Simulation summary

Within DD-RSH-CAM, a C atom occupying a Se lattice site in α-arsenic triselenide (4e site, 2-fold As coordination, ⟨d⟩ = 2.41 Å) is found to have a shortest C–Se separation, defect charge 0 of 1.95 Å, a Δr(C) from the lattice site, q = 0 of 2.00 Å, a shortest C–As separation, defect charge -2 of 1.88 Å and a Δr(C) from the lattice site, q = -2 of 1.19 Å.

Interstitial C in 2H-tungsten diselenide was studied in HSE06, where its shortest C–Se separation, defect charge 0 equals 1.82 Å, its shortest C–Se separation, defect charge -1 equals 1.83 Å and its shortest C–Se separation, defect charge -2 equals 1.86 Å.